Task: estimate the HSE06 hybrid DFT result for selenium substituting for oxygen (Se_O) in m-HfO2 (charge +3, spin 1/2, on the O site with 3 Hf at a mean 2.08 Å, about C1 symmetry, nucleus: O with 3 Hf at 2.07 to 2.16 Å, 2.53 Å from the atom with the most spin) (remark: this charge is never the stable one).
Answer: isotropic ¹⁷O hyperfine coupling a -36.8 MHz, axial ¹⁷O hyperfine coupling b (A∥ = a + 2b) -18.2 MHz, quadrupole coupling eQVzz/h of ¹⁷O 1.63 MHz, field-gradient asymmetry η 0.75, net spin on the atom (in its Voronoi cell) 0.113 electrons and net s spin on the atom (in its PAW sphere) 0.005 electrons